Simulation summary

Within TASK on r²SCAN+rVV10 geometries, phosphorus-doped 2H-WS2 (P63/mmc) at a doping level of 5.7×10²⁰ atoms/cm³ (1.56% S-site substitution) (bulk layered crystal, periodic array of neutral dopants, at the undoped r2SCAN+rVV10 lattice, no spin-orbit coupling) (remark: the same calculation in HSE06 missed its lab check) is found to have an optical effective mass along c (undoped host with as many holes in rigid bands) of 0.914 m_e and an optical effective mass perpendicular to c (undoped host with as many holes in rigid bands) of 0.675 m_e.
Within TASK on r²SCAN geometries, tetragonal SnO2 (P42/mnm) doped with 5.7×10²⁰ cm⁻³ Nb (2.08% of the Sn sites) (periodic array of neutral dopants, at the undoped r2SCAN lattice, no spin-orbit coupling) (remark: the same calculation in HSE06 missed its lab check; dopant states pin the Fermi level, so the carrier count is an estimate) is found to have an optical effective mass along c (undoped host with as many electrons in rigid bands) of 0.298 m_e and an optical effective mass perpendicular to c (undoped host with as many electrons in rigid bands) of 0.361 m_e.
Within LAK on r²SCAN geometries, tetragonal SnO2 (P42/mnm) doped with 8.6×10²⁰ cm⁻³ Cl (1.56% of the O sites) (periodic array of neutral dopants, at the undoped r2SCAN lattice, site symmetry mm2, no spin-orbit coupling) (remark: the same calculation in HSE06 missed its lab check; another form is close in energy, and other methods may prefer it) is found to have an optical effective mass along c (undoped host with as many electrons in rigid bands) of 0.335 m_e and an optical effective mass perpendicular to c (undoped host with as many electrons in rigid bands) of 0.409 m_e.
Ga-doped Si3Ge (P-4m2, 1.5×10²¹ cm⁻³, 4.17% of Si sites substituted) (ordered alloy, periodic array of neutral dopants, site beside 2 Si and 2 Ge, at the undoped r2SCAN lattice, site symmetry mm2, no spin-orbit coupling) was studied in HSE06 on r²SCAN geometries (remark: this method missed its lab check; another form is close in energy, and other methods may prefer it), where its optical effective mass along c (undoped host with as many holes in rigid bands) equals 0.374 m_e and its optical effective mass perpendicular to c (undoped host with as many holes in rigid bands) equals 0.375 m_e.
InGaZnO4 (R3m) with Si on 25% of the Ga sites (3.1×10²¹ cm⁻³) (crystal with Ga and Zn in separate layers, periodic array of neutral dopants, at the undoped r2SCAN lattice, no spin-orbit coupling) was studied in r2SCAN meta-GGA (remark: the same calculation in HSE06 missed its lab check), where its optical effective mass along c (undoped host with as many electrons in rigid bands) equals 1.01 m_e and its optical effective mass perpendicular to c (undoped host with as many electrons in rigid bands) equals 0.561 m_e.
Within r2SCAN meta-GGA, zirconium-doped P6₃mc ZnO with 1.39% substitution on the zinc sublattice (5.9×10²⁰ dopant atoms/cm³) (periodic array of neutral dopants, at the undoped r2SCAN lattice, no spin-orbit coupling) (remark: the same calculation in HSE06 missed its lab check) is found to have an optical effective mass along c (undoped host with as many electrons in rigid bands) of 0.457 m_e and an optical effective mass perpendicular to c (undoped host with as many electrons in rigid bands) of 0.477 m_e.
Within TASK on r²SCAN+rVV10 geometries, 2H-MoS2 (P63/mmc) with Ta on 12.5% of the Mo sites (2.3×10²¹ cm⁻³) (bulk layered crystal, periodic array of neutral dopants, at the undoped r2SCAN+rVV10 lattice, no spin-orbit coupling) (remark: the same calculation in HSE06 missed its lab check) is found to have an optical effective mass along c (undoped host with as many holes in rigid bands) of 1.17 m_e and an optical effective mass perpendicular to c (undoped host with as many holes in rigid bands) of 0.853 m_e.
Within LAK on r²SCAN geometries, P-doped Si3Ge (P-4m2, 2.08% of Ge sites substituted, 2.5×10²⁰ cm⁻³) (ordered alloy, periodic array of neutral dopants, at the undoped r2SCAN lattice, no spin-orbit coupling) (remark: the same calculation in HSE06 missed its lab check) is found to have an optical effective mass along c (undoped host with as many electrons in rigid bands) of 0.359 m_e and an optical effective mass perpendicular to c (undoped host with as many electrons in rigid bands) of 0.515 m_e.
Within r2SCAN meta-GGA, selenium-doped P6₃mc GaN with 2.08% substitution on the nitrogen sublattice (9.2×10²⁰ dopant atoms/cm³) (periodic array of neutral dopants, at the undoped r2SCAN lattice, no spin-orbit coupling) (remark: the same calculation in HSE06 missed its lab check) is found to have an optical effective mass along c (undoped host with as many electrons in rigid bands) of 0.389 m_e and an optical effective mass perpendicular to c (undoped host with as many electrons in rigid bands) of 0.437 m_e.
Within HSE06 on r²SCAN+rVV10 geometries, 2H-phase MoS2 (P63/mmc) with 6.25% substitution of Br for S (dopant density 2.3×10²¹ cm⁻³) (bulk layered crystal, periodic array of neutral dopants, at the undoped r2SCAN+rVV10 lattice, no spin-orbit coupling) (remark: this method missed its lab check) is found to have an optical effective mass along c (undoped host with as many electrons in rigid bands) of 1.24 m_e and an optical effective mass perpendicular to c (undoped host with as many electrons in rigid bands) of 0.636 m_e.
Within r²SCAN on r²SCAN+rVV10 geometries, 2H-MoSe2 (P63/mmc) with As on 2.08% of the Se sites (6.7×10²⁰ cm⁻³) (bulk layered crystal, periodic array of neutral dopants, at the undoped r2SCAN+rVV10 lattice, no spin-orbit coupling) (remark: the same calculation in HSE06 missed its lab check) is found to have an optical effective mass along c (undoped host with as many holes in rigid bands) of 1.31 m_e and an optical effective mass perpendicular to c (undoped host with as many holes in rigid bands) of 0.895 m_e.
Within HSE06 on r²SCAN geometries, Ge-substituted GaN (P63mc, Ga-site dopant fraction 2.78%, dopant concentration 1.2×10²¹ cm⁻³) (periodic array of neutral dopants, at the undoped r2SCAN lattice, no spin-orbit coupling) (remark: this method missed its lab check) is found to have an optical effective mass along c (undoped host with as many electrons in rigid bands) of 0.413 m_e and an optical effective mass perpendicular to c (undoped host with as many electrons in rigid bands) of 0.465 m_e.
Ga-doped Si3Ge (P-4m2, 2.08% of Si sites substituted, 7.5×10²⁰ cm⁻³) (ordered alloy, periodic array of neutral dopants, site beside 2 Si and 2 Ge, at the undoped r2SCAN lattice, site symmetry mm2, no spin-orbit coupling) was studied in TASK on r²SCAN geometries (remark: the same calculation in HSE06 missed its lab check; another form is close in energy, and other methods may prefer it), where its optical effective mass along c (undoped host with as many holes in rigid bands) equals 0.314 m_e and its optical effective mass perpendicular to c (undoped host with as many holes in rigid bands) equals 0.315 m_e.
Within LAK on r²SCAN geometries, Si3Ge (P-4m2) with 12.5% of the Ge atoms replaced by P (1.5×10²¹ cm⁻³) (ordered alloy, periodic array of neutral dopants, at the undoped r2SCAN lattice, no spin-orbit coupling) (remark: the same calculation in HSE06 missed its lab check) is found to have an optical effective mass along c (undoped host with as many electrons in rigid bands) of 0.508 m_e and an optical effective mass perpendicular to c (undoped host with as many electrons in rigid bands) of 0.457 m_e.
Within r2SCAN meta-GGA, Sb-doped 4H-SiC (P6₃mc, 3.0×10²¹ cm⁻³, 6.25% of Si sites substituted) (periodic array of neutral dopants, site beside 4 C (quasi-cubic), at the undoped r2SCAN lattice, site symmetry 3m, no spin-orbit coupling) (remark: the same calculation in HSE06 missed its lab check; another form is close in energy, and other methods may prefer it) is found to have an optical effective mass along c (undoped host with as many electrons in rigid bands) of 1.37 m_e and an optical effective mass perpendicular to c (undoped host with as many electrons in rigid bands) of 0.388 m_e.
B-doped Si3Ge (P-4m2, 6.25% of Ge sites substituted, 7.5×10²⁰ cm⁻³) (ordered alloy, periodic array of neutral dopants, at the undoped r2SCAN lattice, no spin-orbit coupling) was studied in r2SCAN meta-GGA (remark: the same calculation in HSE06 missed its lab check), where its optical effective mass along c (undoped host with as many holes in rigid bands) equals 0.343 m_e and its optical effective mass perpendicular to c (undoped host with as many holes in rigid bands) equals 0.344 m_e.
zinc-doped P6₃mc GaN with 2.08% substitution on the gallium sublattice (9.2×10²⁰ dopant atoms/cm³) (periodic array of neutral dopants, at the undoped r2SCAN lattice, no spin-orbit coupling) was studied in LAK on r²SCAN geometries (remark: the same calculation in HSE06 missed its lab check), where its optical effective mass along c (undoped host with as many holes in rigid bands) equals 1.50 m_e and its optical effective mass perpendicular to c (undoped host with as many holes in rigid bands) equals 1.46 m_e.
Within HSE06 on r²SCAN geometries, B-doped Si3Ge (P-4m2, 3.12% of Ge sites substituted, 3.8×10²⁰ cm⁻³) (ordered alloy, periodic array of neutral dopants, at the undoped r2SCAN lattice, no spin-orbit coupling) (remark: this method missed its lab check) is found to have an optical effective mass along c (undoped host with as many holes in rigid bands) of 0.329 m_e and an optical effective mass perpendicular to c (undoped host with as many holes in rigid bands) of 0.333 m_e.
Within TASK on r²SCAN geometries, B-doped 4H-SiC (P6₃mc, 1.0×10²¹ cm⁻³, 2.08% of C sites substituted) (periodic array of neutral dopants, site beside 4 Si (quasi-cubic), at the undoped r2SCAN lattice, site symmetry 3m, no spin-orbit coupling) (remark: the same calculation in HSE06 missed its lab check; another form is close in energy, and other methods may prefer it) is found to have an optical effective mass along c (undoped host with as many holes in rigid bands) of 0.942 m_e and an optical effective mass perpendicular to c (undoped host with as many holes in rigid bands) of 1.07 m_e.
H-substituted SnO2 (P42/mnm, O-site dopant fraction x = 2.08%, N_H = 1.1×10²¹ cm⁻³) (periodic array of neutral dopants, at the undoped r2SCAN lattice, no spin-orbit coupling) was studied in TASK on r²SCAN geometries (remark: the same calculation in HSE06 missed its lab check), where its optical effective mass along c (undoped host with as many electrons in rigid bands) equals 0.366 m_e and its optical effective mass perpendicular to c (undoped host with as many electrons in rigid bands) equals 0.442 m_e.
Within HSE06 on r²SCAN geometries, Si3Ge (P-4m2) with Sb on 4.17% of the Si sites (1.5×10²¹ cm⁻³) (ordered alloy, periodic array of neutral dopants, site beside 2 Si and 2 Ge, at the undoped r2SCAN lattice, site symmetry mm2, no spin-orbit coupling) (remark: this method missed its lab check; another form is close in energy, and other methods may prefer it) is found to have an optical effective mass along c (undoped host with as many electrons in rigid bands) of 0.470 m_e and an optical effective mass perpendicular to c (undoped host with as many electrons in rigid bands) of 0.435 m_e.
Within TASK on r²SCAN geometries, In-substituted ZnO (P63mc, Zn-site dopant fraction 6.25%, dopant concentration 2.6×10²¹ cm⁻³) (periodic array of neutral dopants, at the undoped r2SCAN lattice, no spin-orbit coupling) (remark: the same calculation in HSE06 missed its lab check) is found to have an optical effective mass along c (undoped host with as many electrons in rigid bands) of 0.545 m_e and an optical effective mass perpendicular to c (undoped host with as many electrons in rigid bands) of 0.567 m_e.
arsenic-doped 2H-MoS2 (P63/mmc) at a doping level of 7.7×10²⁰ atoms/cm³ (2.08% S-site substitution) (bulk layered crystal, periodic array of neutral dopants, at the undoped r2SCAN+rVV10 lattice, no spin-orbit coupling) was studied in LAK on r²SCAN+rVV10 geometries (remark: the same calculation in HSE06 missed its lab check), where its optical effective mass along c (undoped host with as many holes in rigid bands) equals 1.05 m_e and its optical effective mass perpendicular to c (undoped host with as many holes in rigid bands) equals 0.781 m_e.
Within HSE06 on r²SCAN geometries, Ga-substituted ZnO (P63mc, Zn-site dopant fraction 6.25%, dopant concentration 2.6×10²¹ cm⁻³) (periodic array of neutral dopants, at the undoped r2SCAN lattice, no spin-orbit coupling) (remark: this method missed its lab check) is found to have an optical effective mass along c (undoped host with as many electrons in rigid bands) of 0.538 m_e and an optical effective mass perpendicular to c (undoped host with as many electrons in rigid bands) of 0.557 m_e.
Ti-doped InGaZnO4 (R3m, 25% of Ga sites substituted, 3.1×10²¹ cm⁻³) (crystal with Ga and Zn in separate layers, periodic array of neutral dopants, at the undoped r2SCAN lattice, no spin-orbit coupling) was studied in TASK on r²SCAN geometries (remark: the same calculation in HSE06 missed its lab check; dopant states pin the Fermi level, so the carrier count is an estimate), where its optical effective mass along c (undoped host with as many electrons in rigid bands) equals 0.492 m_e and its optical effective mass perpendicular to c (undoped host with as many electrons in rigid bands) equals 0.432 m_e.
Within r2SCAN meta-GGA, niobium-doped P6₃mc ZnO with 2.08% substitution on the zinc sublattice (8.8×10²⁰ dopant atoms/cm³) (periodic array of neutral dopants, at the undoped r2SCAN lattice, site symmetry m, no spin-orbit coupling) (remark: the same calculation in HSE06 missed its lab check; another form is close in energy, and other methods may prefer it) is found to have an optical effective mass along c (undoped host with as many electrons in rigid bands) of 0.509 m_e and an optical effective mass perpendicular to c (undoped host with as many electrons in rigid bands) of 0.530 m_e.
Within TASK on r²SCAN geometries, ZnO (P63mc) with Ge on 2.78% of the Zn sites (1.2×10²¹ cm⁻³) (periodic array of neutral dopants, at the undoped r2SCAN lattice, no spin-orbit coupling) (remark: the same calculation in HSE06 missed its lab check) is found to have an optical effective mass along c (undoped host with as many electrons in rigid bands) of 0.528 m_e and an optical effective mass perpendicular to c (undoped host with as many electrons in rigid bands) of 0.550 m_e.
Nb-doped InGaZnO4 (R3m, 11.1% of Zn sites substituted, 1.4×10²¹ cm⁻³) (crystal with Ga and Zn in separate layers, periodic array of neutral dopants, at the undoped r2SCAN lattice, no spin-orbit coupling) was studied in TASK on r²SCAN geometries (remark: the same calculation in HSE06 missed its lab check), where its optical effective mass along c (undoped host with as many electrons in rigid bands) equals 0.557 m_e and its optical effective mass perpendicular to c (undoped host with as many electrons in rigid bands) equals 0.444 m_e.
Within TASK on r²SCAN geometries, Sb-doped 4H-SiC (P6₃mc, 0.781% of Si sites substituted, 3.8×10²⁰ cm⁻³) (periodic array of neutral dopants, site beside 4 C (hexagonal), at the undoped r2SCAN lattice, site symmetry 3m, no spin-orbit coupling) (remark: the same calculation in HSE06 missed its lab check; another form is close in energy, and other methods may prefer it) is found to have an optical effective mass along c (undoped host with as many electrons in rigid bands) of 0.404 m_e and an optical effective mass perpendicular to c (undoped host with as many electrons in rigid bands) of 0.384 m_e.
Within TASK on r²SCAN+rVV10 geometries, niobium-doped 2H-WSe2 (P63/mmc) at a doping level of 5.0×10²⁰ atoms/cm³ (3.12% W-site substitution) (bulk layered crystal, periodic array of neutral dopants, at the undoped r2SCAN+rVV10 lattice, no spin-orbit coupling) (remark: the same calculation in HSE06 missed its lab check) is found to have an optical effective mass along c (undoped host with as many holes in rigid bands) of 1.17 m_e and an optical effective mass perpendicular to c (undoped host with as many holes in rigid bands) of 0.732 m_e.
Within r2SCAN meta-GGA, ZnO (P63mc) with H on 6.25% of the O sites (2.6×10²¹ cm⁻³) (periodic array of neutral dopants, at the undoped r2SCAN lattice, site symmetry 3m, no spin-orbit coupling) (remark: the same calculation in HSE06 missed its lab check; another form is close in energy, and other methods may prefer it) is found to have an optical effective mass along c (undoped host with as many electrons in rigid bands) of 0.570 m_e and an optical effective mass perpendicular to c (undoped host with as many electrons in rigid bands) of 0.592 m_e.
2H-phase MoSe2 (P63/mmc) with 3.12% V-for-Mo substitution (dopant concentration 5.0×10²⁰ cm⁻³) (bulk layered crystal, periodic array of neutral dopants, at the undoped r2SCAN+rVV10 lattice, no spin-orbit coupling) was studied in r²SCAN on r²SCAN+rVV10 geometries (remark: the same calculation in HSE06 missed its lab check), where its optical effective mass along c (undoped host with as many holes in rigid bands) equals 1.41 m_e and its optical effective mass perpendicular to c (undoped host with as many holes in rigid bands) equals 0.870 m_e.